{"compound": "GdAg2", "space_group": "I4/mmm", "method": "r2SCAN meta-GGA", "cohesive energy E_coh [eV per atom]": 3.50}